Σ3 symmetric tilt grain boundary in fcc Ir with boundary plane (112) and tilt axis [1-10], pulled along its normal at 0 K with the lateral lattice held, 32-site bicrystal 2.7 Å across at its narrowest with boundaries 13 Å apart, 450 eV cutoff, strain counted from the clean bicrystal's length; r²SCAN (remark: not fully relaxed); largest void radius at 21% strain (measured to the nearest nucleus) 3.5 Å; maximum transverse slip between neighbouring atoms at 21% strain 4.4 Å